{"compound": "Mg3NiAu4", "space_group": "P4/mmm", "method": "r2SCAN", "real part of the dielectric function at 633 nm": -18, "imaginary permittivity ε″ at 633 nm": 19}
{"compound": "Cs2ThSnTe4", "space_group": "P2/m", "method": "r2SCAN+rVV10", "electron density-of-states effective mass [m₀]": 1.0, "effective density of states in the conduction band at 300 K [cm⁻³]": 2.7e+19, "energy separation between the two lowest conduction bands [eV]": 0.61, "hole effective mass m_h* [m₀]": 0.64, "m_h* (DOS) [m₀]": 1.0, "effective density of states for holes at T = 300 K [cm⁻³]": 2.5e+19}